{"formula": "InAlO3", "sg": "R3m", "xc": "DFT-PBE", "cell volume per atom [Å³ per atom]": 11.2}
{"formula": "ScInAlN3", "sg": "P3m1", "xc": "PET-OMat-S (machine-learned potential)", "cell volume per atom [Å³ per atom]": 11.0}